r2SCAN run on yttrium scandium indium nitride Y3Sc2InN6 (C2, monoclinic), Sr_Y center (site 1 of 3), substitution level 1/9 finished: substitutional energy = 4.21 eV
r2SCAN run on NiP2Si (P-4m2, tetragonal), neutral V_P center, supercell size: 32 atoms finished: average nearest-neighbor outward relaxation at the defect site = -0.531 Å, displacement d_max of the most displaced host atom = 0.565 Å
r2SCAN run on Co2Ag2Cu intermetallic (R3m, rhombohedral), (11-20) facet, film 8.0 angstroms in thickness finished: WF = 4.17 eV
HSE06 run on Ti7Nb3 intermetallic (C2/m, monoclinic), (010) facet, film 9.2 angstroms in thickness finished: WF = 4.60 eV
HSE06 run on magnesium phosphide Mg5P8 (C2/m, monoclinic), Sc_Mg center (site 3 of 3), substitution level 1/10 finished: computed width of the largest electronic gap close to EF = 1.138 eV, computed highest occupied to lowest unoccupied eigenvalue gap = 0.000 eV
r2SCAN run on La3Ir3Ga2 (Cmcm) finished: a-axis length = 4.153 Å, unit-cell edge length b = 11.99 Å, cell length c = 14.32 Å, mass density = 10.56 g/cm^3, average nearest-neighbor distance = 2.727 Å, minimum interatomic distance = 2.554 Å
optB86b-vdW run on hafnium silicide Hf3Si2 (P4/mbm, tetragonal), Bi_Si center, substitution level 1/12 (remark: doubtful: it includes the strain energy of another functional's geometry) finished: substitutional energy = 2.52 eV
r²SCAN+rVV10 run on TaCoAl5 intermetallic (P4/mmm, tetragonal), neutral V_Ta center, supercell size: 28 atoms finished: D(E) averaged from about 0.4 eV below to about 0.4 eV above EF = 0.359 states/eV per atom
r²SCAN+rVV10 run on iron gallium sulfide Fe2Ga2S5 (P-3m1, trigonal) (remark: not the ground state) finished: a-axis length = 3.611 Å, cell length c = 15.04 Å, mass density = 4.023 g/cm^3, average nearest-neighbor distance = 2.317 Å, average spacing between neighboring layers = 15.04 Å
r2SCAN run on Co5Pd4Ni3 intermetallic (Cm, monoclinic), neutral V_Co center (next to 6 Co, 1 Ni and 5 Pd), relative to the pure elements, supercell of 36 atoms (remark: doubtful: it includes the strain energy of another functional's geometry) finished: formation enthalpy = 1.08 eV
HISS run on TeO2 (tellurium dioxide) (Ima2, orthorhombic) finished: computed bandgap energy = 4.60 eV [lab value: TeO2 (amorphous): optical gap 3.79 eV (UV optical absorption)]
r²SCAN+D3(BJ)-ATM+SOC run on HfTa4Nb5 intermetallic (P4/mmm, tetragonal), (101) facet, film 9.7 angstroms in thickness finished: WF = 3.71 eV
HSE03 run on zirconium niobium boride Zr5NbB5 (C2/m, monoclinic) finished: D(E) averaged from about 0.4 eV below to about 0.4 eV above EF = 0.407 states/eV per atom
HSE06 run on cubic zinc nitride, Li_Zn center, substitution level 1/24 finished: substitutional energy = 0.27 eV
r2SCAN run on SrY3Co intermetallic (R-3m, rhombohedral) finished: a-axis length = 7.647 Å, cell length c = 9.351 Å
r2SCAN run on PtCu6 intermetallic (R-3m, rhombohedral), (10-11) facet, film 3.5 angstroms in thickness finished: WF = 4.51 eV
OFR2 run on Ba5Mg4In4 intermetallic (C2/m, monoclinic) finished: D(E) averaged from about 0.4 eV below to about 0.4 eV above EF = 0.827 states/eV per atom
r2SCAN run on platinum palladium nickel silicide PtPdNi2Si2 (P4mm, tetragonal), Co_Ni center, substitution level 1/8 finished: a-axis length = 3.535 Å, cell length c = 6.036 Å, mean dopant-site bond length (CN = 12) = 2.539 Å, lattice volume change on a per-atom basis = -0.152 %
PBEsol run on Y6CuBi2 intermetallic (P31m, trigonal), neutral Bi_i center, supercell size: 27 atoms (remark: doubtful: two programs disagree under PBEsol) finished: D(E) averaged from about 0.4 eV below to about 0.4 eV above EF = 1.115 states/eV per atom, net μ_spin per cell = 0.002 Bohr magnetons, maximum site-projected spin moment = 0.000 Bohr magnetons
PBEsol run on Ba3UFeSe6 (R-3c), Al substituting for Fe, 1 in 4 (remark: not the ground state) finished: a-axis length = 12.35 Å, cell length c = 13.71 Å, mean dopant-site bond length (CN = 6) = 2.585 Å, lattice volume change on a per-atom basis = 0.909 %
r²SCAN+rVV10 run on HfCoSi (I4/mmm), (100) surface, 7.4 Å film finished: D(E) averaged from about 0.2 eV below to about 0.2 eV above EF = 0.595 states/eV per atom
HSE12s run on rubidium potassium silver telluride RbKAg2Te2 (P-3m1, trigonal) finished: computed lowest direct bandgap = 1.379 eV, hole conductivity effective mass (directional harmonic mean) = 0.220 m_e
LDA run on ordered GeS0.5Se0.5 (P3m1, trigonal), Sb_S center (site 1 of 3), substitution level 1/12 finished: computed highest occupied to lowest unoccupied eigenvalue gap = 0.000 eV
r2SCAN run on PbCd3Se3Te (Pmm2), Sb substituting for Te, 1 in 4 finished: substitutional energy = 1.81 eV
r2SCAN run on Hf4SSe9Ta (P1, triclinic), neutral V_Se center (site 9 of 9), supercell size: 30 atoms finished: D(E) averaged from about 0.4 eV below to about 0.4 eV above EF = 0.215 states/eV per atom
MS-PBEl run on yttrium scandium nitride Y2ScN3 (Immm, orthorhombic), (010) facet, film 7.1 angstroms in thickness finished: electron affinity χ = 2.56 eV
PBEsol+DMFT run on Fe3Ni4 (Immm), (001) surface, 8.7 Å film finished: computed bandgap energy = 0.00 eV
r²SCAN+rVV10 run on CaZn4Si3 (P4/mmm), neutral Zn vacancy, 32-atom cell finished: D(E) averaged from about 0.4 eV below to about 0.4 eV above EF = 0.211 states/eV per atom
PBEsol run on strontium iridium copper oxide SrIrCuO5 (C2/c, monoclinic) finished: computed bandgap energy = 0.00 eV
PBEsol run on Rh7Co intermetallic (Fm-3m, cubic), neutral V_Co center, supercell size: 32 atoms (remark: not the ground state) finished: D(E) averaged from about 0.4 eV below to about 0.4 eV above EF = 1.334 states/eV per atom, DOS spin polarization near EF = 1.39 %, maximum site-projected spin moment = 1.996 Bohr magnetons
r2SCAN run on scandium indium nitride Sc2InN3 (P4/nmm, tetragonal), (100) facet, film 4.8 angstroms in thickness (remark: doubtful) finished: WF = 3.89 eV
HISS run on Ba2SrS3, (100) film, about 11 Å thick ({110} on the underlying cubic axes), with Pb for the outermost Ba finished: computed lowest direct bandgap = 1.810 eV